{"formula": "reduced-density amorphous InGaZnO₄ (ρ = 4.75 g cm⁻³)", "case": "O atom (bonded to 2 In and 2 Ga; 3.13 Å from the defect) at an O vacancy holding one H (charge -1; as H on metal; the missing O was bonded to 3 In; nearest metals In at 1.7 Å, In at 1.7 Å, In at 2.2 Å, Zn at 3.1 Å and Zn at 3.3 Å)", "xc": "HSE06 on r2SCAN geometries", "remark": "such values missed their lab check; a learned potential made the glass; it may ionize in a larger cell; metals trap two of the electrons, and in HSE06 such forms are almost never as stable as charge +1", "quadrupole coupling C_Q of ¹⁷O [MHz]": 2.09}
{"formula": "In-Ga-O in the amorphous phase (In:Ga at. ratio 1:5)", "case": "O atom (bonded to 1 In and 2 Ga; 3.92 Å from the defect) at an O vacancy (charge 0; the missing O was bonded to 3 Ga; nearest metals Ga at 1.9 Å, Ga at 2.2 Å, Ga at 2.4 Å, Ga at 2.6 Å and Ga at 3.9 Å)", "xc": "HSE06 on r2SCAN geometries", "remark": "such values missed their lab check; a learned potential made the glass", "quadrupole coupling C_Q of ¹⁷O [MHz]": 6.27}
{"formula": "Ga-Zn-O in the amorphous phase (Ga:Zn at. ratio 1:1)", "case": "O atom (bonded to 1 Ga and 3 Zn; 3.01 Å from the defect) at interstitial H (charge +1; as a hydroxyl; nearest metals Ga at 2.4 Å, Zn at 2.7 Å, Ga at 2.8 Å, Zn at 2.8 Å and Ga at 3.4 Å)", "xc": "LAK on r2SCAN geometries", "remark": "such values missed their lab check; a learned potential made the glass", "quadrupole coupling C_Q of ¹⁷O [MHz]": 2.33}
{"formula": "amorphous In-Ga oxide (In:Ga = 1:2)", "case": "O atom (bonded to 1 In and 2 Ga; 3.40 Å from the defect) at an O vacancy holding two H (charge +2; as one H on metal and a hydroxyl; the missing O was bonded to 3 Ga; nearest metals Ga at 1.8 Å, Ga at 2.3 Å, Ga at 2.7 Å, Ga at 3.0 Å and Ga at 3.0 Å)", "xc": "LAK on r2SCAN geometries", "remark": "such values missed their lab check; a learned potential made the glass", "quadrupole coupling C_Q of ¹⁷O [MHz]": 5.05}
{"formula": "amorphous In-Ga oxide (In:Ga = 2:1)", "case": "O atom (bonded to 2 In and 1 Ga; 3.58 Å from the defect) at an O vacancy (charge +2; the missing O was bonded to 2 In and 1 Ga; nearest metals Ga at 2.0 Å, In at 2.3 Å, In at 2.6 Å, Ga at 2.9 Å and Ga at 3.7 Å)", "xc": "LAK on r2SCAN geometries", "remark": "such values missed their lab check; a learned potential made the glass", "quadrupole coupling C_Q of ¹⁷O [MHz]": 3.65}
{"formula": "a-InGaZnO (In:Ga:Zn = 3:1:1)", "case": "O atom (bonded to 1 In and 2 Ga; 3.02 Å from the defect) at an O vacancy (charge 0; the missing O was bonded to 3 In and 1 Zn; nearest metals In at 1.8 Å, In at 2.1 Å, Zn at 2.4 Å, In at 2.4 Å and Ga at 2.9 Å)", "xc": "HSE06 on r2SCAN geometries", "remark": "such values missed their lab check; a learned potential made the glass", "quadrupole coupling C_Q of ¹⁷O [MHz]": 4.98}
{"formula": "a-InGaZnO (In:Ga:Zn = 2:3:1)", "case": "O atom (bonded to 2 In, 1 Ga and 1 Zn; 3.06 Å from the defect) at an O vacancy with one H 2.9 Å away (charge -1; as H on metal; the missing O was bonded to 2 In and 2 Ga; the metals nearest to the vacant site are Zn at 0.9 Å, In at 2.2 Å, In at 2.4 Å, Ga at 2.6 Å and Zn at 3.4 Å)", "xc": "LAK on r2SCAN geometries", "remark": "such values missed their lab check; a learned potential made the glass; metals trap two of the electrons, and in HSE06 such forms are almost never as stable as charge +1", "quadrupole coupling C_Q of ¹⁷O [MHz]": 2.75}
{"formula": "In-Zn-O in the amorphous phase (In:Zn at. ratio 1:2)", "case": "O atom (bonded to 2 In and 2 Zn; 2.59 Å from the defect) at interstitial H (charge -1; as H on metal; nearest metals Zn at 1.6 Å, In at 2.2 Å, Zn at 2.4 Å, Zn at 3.1 Å and In at 3.3 Å)", "xc": "HSE06 on r2SCAN geometries", "remark": "such values missed their lab check; a learned potential made the glass; usually not the lowest form at this charge", "quadrupole coupling C_Q of ¹⁷O [MHz]": 3.57}
{"formula": "amorphous In-Ga-Zn oxide (In:Ga:Zn = 10:1:1)", "case": "O atom (bonded to 4 In; 3.38 Å from the defect) at interstitial H (charge -1; as a hydroxyl; nearest metals In at 2.7 Å, In at 2.8 Å, Zn at 2.9 Å, In at 3.2 Å and In at 3.3 Å)", "xc": "LAK on r2SCAN geometries", "remark": "such values missed their lab check; a learned potential made the glass; it may ionize in a larger cell; metals trap two of the electrons, and in HSE06 such forms are almost never as stable as charge +1", "quadrupole coupling C_Q of ¹⁷O [MHz]": -2.10}
{"formula": "a-InGaZnO (In:Ga:Zn = 2:1:3)", "case": "O atom (bonded to 1 In, 1 Ga and 1 Zn; 3.79 Å from the defect) (the lower in coupling of 2 such) at interstitial H (charge +1; as a hydroxyl; nearest metals Zn at 2.5 Å, Zn at 2.5 Å, Zn at 2.6 Å, In at 2.7 Å and In at 3.2 Å)", "xc": "HSE06 on r2SCAN geometries", "remark": "such values missed their lab check; a learned potential made the glass; includes a lasting rearrangement of the glass", "quadrupole coupling C_Q of ¹⁷O [MHz]": 5.03}
{"formula": "a-InGaZnO (In:Ga:Zn = 3:2:1)", "case": "O atom (bonded to 3 In and 1 Zn; 3.25 Å from the defect) at interstitial H (charge +1; as a hydroxyl; nearest metals Ga at 2.4 Å, Zn at 2.7 Å, In at 2.7 Å, Ga at 2.8 Å and In at 3.2 Å)", "xc": "r2SCAN meta-GGA", "remark": "such values missed their lab check; a learned potential made the glass; the sign means little, as η is near 1", "quadrupole coupling C_Q of ¹⁷O [MHz]": -2.39, "field-gradient asymmetry η": 0.91}
{"formula": "Ga-Zn-O in the amorphous phase (Ga:Zn at. ratio 1:2)", "case": "O atom (bonded to 2 Ga and 1 Zn; to 2 Ga and 2 Zn without the defect; 2.97 Å from the defect) at an O vacancy holding one H (charge -1; as H on metal; the missing O was bonded to 1 Ga and 3 Zn; nearest metals Ga at 1.7 Å, Zn at 1.9 Å, Zn at 2.1 Å, Zn at 2.3 Å and Ga at 3.5 Å)", "xc": "LAK on r2SCAN geometries", "remark": "such values missed their lab check; a learned potential made the glass; metals trap two of the electrons, and in HSE06 such forms are almost never as stable as charge +1", "quadrupole coupling C_Q of ¹⁷O [MHz]": 3.65}